DFT results

Q: What does MACE-MPA-0 (machine-learned potential) give for Li4BaSe2I2 (P4/mmm)?
A: The GH is 10.45 GPa, the Young's modulus (Voigt–Reuss–Hill average) is 27.10 GPa, the elastic stiffness c11 is 41.82 GPa, the elastic stiffness c12 is 18.41 GPa, the elastic stiffness c13 is 13.78 GPa and the elastic stiffness c33 is 28.93 GPa.

Task: estimate the DFT (LDA) result for half-Heusler YPtSb.
Answer: GH 55.48 GPa, Young's modulus (Voigt–Reuss–Hill average) 143.8 GPa, elastic stiffness c11 189.1 GPa, elastic stiffness c12 81.38 GPa and elastic stiffness c44 56.60 GPa

Q: What does MACE-MPA-0 (machine-learned potential) give for SrNi2Ag3 (P6/mmm)?
A: The GH is 29.93 GPa, the Young's modulus (Voigt–Reuss–Hill average) is 78.11 GPa, the elastic stiffness c11 is 95.46 GPa, the elastic stiffness c12 is 46.73 GPa, the elastic stiffness c13 is 49.12 GPa and the elastic stiffness c33 is 124.6 GPa.

Task: estimate the PET-OMAD-S (machine-learned potential) result for Ti4NbN5 (C2/m).
Answer: GH 150.7 GPa, Young's modulus (Voigt–Reuss–Hill average) 381.4 GPa, Hill-averaged Poisson ratio 0.266, longitudinal wave velocity of the polycrystalline aggregate 8.744 km s⁻¹, transverse sound velocity vt of the polycrystalline aggregate 4.940 km s⁻¹ and Debye temperature ΘD from the average sound velocity 771.5 K

Task: estimate the PET-OMat-S (machine-learned potential) result for body-centered cubic Rb.
Answer: GH 0.55 GPa, Young's modulus (Voigt–Reuss–Hill average) 1.58 GPa, elastic stiffness c11 4.23 GPa, elastic stiffness c12 3.82 GPa, elastic stiffness c44 1.05 GPa and Hill-averaged Poisson ratio 0.433
Experiment gives it a shear modulus of 0.912 GPa (bcc (A2)), a Young's modulus of 2.35 GPa (bcc, 300 K, annealed), a C11 of 2.96 GPa (bcc), a C12 of 2.44 GPa (single crystal, 298 K), a C44 of 1.71 GPa (cubic, single crystal, 170 K) and a Poisson's ratio of 0.3 (bcc, 298 K).

Q: What does PBEsol+D3 give for In2GaAlSe6 (P-6m2) (remark: doubtful)?
A: The GH is 19.63 GPa, the Young's modulus (Voigt–Reuss–Hill average) is 53.67 GPa, the elastic stiffness c11 is 88.95 GPa, the elastic stiffness c12 is 73.46 GPa, the elastic stiffness c13 is 37.55 GPa and the elastic stiffness c33 is 132.1 GPa.

Task: estimate the DFT-PBE result for TaP (I41md).
Answer: GH 119.9 GPa, Young's modulus (Voigt–Reuss–Hill average) 300.9 GPa, elastic stiffness c11 355.0 GPa, elastic stiffness c12 162.2 GPa, elastic stiffness c13 132.4 GPa and elastic stiffness c33 294.8 GPa

Q: What does PET-OMat-S (machine-learned potential) give for AgLu2Ge2 (P4/mbm)?
A: The GH is 53.79 GPa, the Young's modulus (Voigt–Reuss–Hill average) is 132.7 GPa, the elastic stiffness c11 is 132.2 GPa, the elastic stiffness c12 is 64.33 GPa, the elastic stiffness c13 is 47.86 GPa and the elastic stiffness c33 is 162.3 GPa.

Task: estimate the DFT-PBE result for SnOS (P213).
Answer: GH 10.75 GPa, Young's modulus (Voigt–Reuss–Hill average) 31.04 GPa, elastic stiffness c11 101.4 GPa, elastic stiffness c12 88.90 GPa, elastic stiffness c44 15.41 GPa and Hill-averaged Poisson ratio 0.444

Task: estimate the PET-OMAD-S (machine-learned potential) result for HfTa2NbC4 (P2/m).
Answer: GH 158.6 GPa, Young's modulus (Voigt–Reuss–Hill average) 400.2 GPa, Hill-averaged Poisson ratio 0.262, longitudinal wave velocity of the polycrystalline aggregate 6.250 km s⁻¹, transverse sound velocity vt of the polycrystalline aggregate 3.549 km s⁻¹ and Debye temperature ΘD from the average sound velocity 524.5 K

Q: What does AM05 give for In3P2Sb (P3m1) (remark: doubtful)?
A: The GH is 23.19 GPa, the Young's modulus (Voigt–Reuss–Hill average) is 60.75 GPa, the elastic stiffness c11 is 85.10 GPa, the elastic stiffness c12 is 42.44 GPa, the elastic stiffness c13 is 29.79 GPa and the elastic stiffness c33 is 104.4 GPa.

Task: estimate the DFT-PBEsol result for ZnCdSeTe (P3m1).
Answer: GH 18.69 GPa, Young's modulus (Voigt–Reuss–Hill average) 49.98 GPa, elastic stiffness c11 77.68 GPa, elastic stiffness c12 40.32 GPa and elastic stiffness c13 32.81 GPa

Task: estimate the PET-MAD-S 1.6 (machine-learned potential) result for TaZrN2 (P-6m2).
Answer: GH 183.9 GPa, Young's modulus (Voigt–Reuss–Hill average) 437.5 GPa, elastic stiffness c11 484.3 GPa, elastic stiffness c12 126.1 GPa, elastic stiffness c13 93.44 GPa and elastic stiffness c33 517.6 GPa

Q: What does PET-OMat-S (machine-learned potential) give for KGdMo2O6 (P4/mmm)?
A: The GH is 51.23 GPa, the Young's modulus (Voigt–Reuss–Hill average) is 138.7 GPa, the elastic stiffness c11 is 201.3 GPa, the elastic stiffness c12 is 160.6 GPa, the elastic stiffness c13 is 90.83 GPa and the elastic stiffness c33 is 344.7 GPa.

Task: estimate the PET-MAD-S 1.6 (machine-learned potential) result for Pb3C2Ge (I-4m2).
Answer: GH 24.96 GPa, Young's modulus (Voigt–Reuss–Hill average) 66.48 GPa, elastic stiffness c11 149.6 GPa, elastic stiffness c12 22.32 GPa, elastic stiffness c13 38.83 GPa and elastic stiffness c33 98.19 GPa

Task: estimate the DFT-PBE result for cubic SrZrO3 (Pm-3m).
Answer: GH 89.42 GPa, Young's modulus (Voigt–Reuss–Hill average) 224.5 GPa, elastic stiffness c11 311.9 GPa, elastic stiffness c12 73.52 GPa and elastic stiffness c44 73.68 GPa
As measured, SrZrO3 (perovskite, Pnma) has a Young's modulus of 170 GPa.

Task: estimate the PBE+D3(BJ) result for β-InSe (P63/mmc).
Answer: GH 13.82 GPa, Young's modulus (Voigt–Reuss–Hill average) 35.32 GPa, elastic stiffness c11 61.89 GPa, elastic stiffness c12 20.73 GPa and elastic stiffness c13 11.92 GPa

Q: What does GFN1-xTB (tight binding) give for In4PN3 (P-43m)?
A: The GH is 24.39 GPa, the Young's modulus (Voigt–Reuss–Hill average) is 65.81 GPa, the elastic stiffness c11 is 100.3 GPa, the elastic stiffness c12 is 58.87 GPa, the elastic stiffness c44 is 27.21 GPa and the Hill-averaged Poisson ratio is 0.349.

Task: estimate the SevenNet-0 (machine-learned potential) result for L21 Co2FeAl.
Answer: GH 61.26 GPa, Young's modulus (Voigt–Reuss–Hill average) 165.5 GPa, elastic stiffness c11 228.8 GPa, elastic stiffness c12 163.4 GPa, elastic stiffness c44 93.12 GPa and Hill-averaged Poisson ratio 0.351

Task: estimate the PET-OMAD-S (machine-learned potential) result for K2W3O9 (P-3m1).
Answer: GH 126.9 GPa, Young's modulus (Voigt–Reuss–Hill average) 318.7 GPa, elastic stiffness c11 376.1 GPa, elastic stiffness c12 119.2 GPa, elastic stiffness c13 157.8 GPa and elastic stiffness c33 336.5 GPa

Task: estimate the EAM (force field) result for Fe2CoPd (P-6m2).
Answer: GH 43.90 GPa, Young's modulus (Voigt–Reuss–Hill average) 120.3 GPa, elastic stiffness c11 221.9 GPa, elastic stiffness c12 152.1 GPa, elastic stiffness c13 99.06 GPa and elastic stiffness c33 250.1 GPa

Q: What does DFT-r2SCAN give for cubic LaAlO3 (Pm-3m)?
A: The GH is 140.4 GPa, the Young's modulus (Voigt–Reuss–Hill average) is 345.5 GPa, the elastic stiffness c11 is 352.6 GPa, the elastic stiffness c12 is 143.8 GPa and the elastic stiffness c44 is 171.2 GPa.

Task: estimate the PET-OMat-S (machine-learned potential) result for CrZrHfN3 (P3m1).
Answer: GH 135.7 GPa, Young's modulus (Voigt–Reuss–Hill average) 336.5 GPa, elastic stiffness c11 432.8 GPa, elastic stiffness c12 133.5 GPa, elastic stiffness c13 140.5 GPa and elastic stiffness c33 282.5 GPa

Task: estimate the MACE-MPA-0 (machine-learned potential) result for Zr3CN2 (C2/m).
Answer: GH 162.5 GPa, Young's modulus (Voigt–Reuss–Hill average) 401.4 GPa, Hill-averaged Poisson ratio 0.235, longitudinal wave velocity of the polycrystalline aggregate 8.209 km s⁻¹, transverse sound velocity vt of the polycrystalline aggregate 4.830 km s⁻¹ and Debye temperature ΘD from the average sound velocity 687.3 K